Q: What does DFT-r2SCAN give for Rb2Cr4O7 (space group P21/m) (remark: the magnetic order is undecided)?
A: The net magnetization is 0.00 μB/atom.

Q: What does r2SCAN+U+rVV10 give for BiNi₂TaRe₂O₁₄ (space group P3)?
A: The E_form is -1.71 eV atom⁻¹.

Q: What does the Bethe-Salpeter equation (on r2SCAN's bands) give for tantalum dioxide fluoride (TaO₂F) (space group Imma)?
A: The Bethe-Salpeter binding energy Eb of the first singlet exciton is 0.661 eV, the E(first bright exciton) − E(S1) is 301 meV, the energy of the first non-dark singlet exciton relative to the lowest singlet is 72 meV, the total oscillator strength of the lowest bright exciton is 1.25 per nm³, the lowest bright exciton oscillator strength for optimally polarised light is 3.7 per nm³ and the singlet–triplet energy gap ΔEST is 8.6 meV.

Task: estimate the r2SCAN+rVV10 result for stannous telluride (SnTe) (space group R3m).
Answer: E_form -0.28 eV atom⁻¹
Experimentally, SnTe (Fm-3m) has a formation enthalpy of -60.7 kJ/mol (298 K).